Calculated properties

crystal & symmetry & method & result \\
\hline
HfSc5Ru4Ga2 & I4/mmm & r2SCAN+D3(BJ) & density of states within about 0.4 eV of the Fermi level 0.391 states/eV per atom; energy of mixing from Sc3Ru2Ga and Hf3Ru2Ga in the P4/mmm structure -50.20 meV/atom \\
OI2 & I41/amd & r2SCAN+D3(BJ)-ATM+SOC & density of states within about 0.4 eV of the Fermi level 0.528 states/eV per atom \\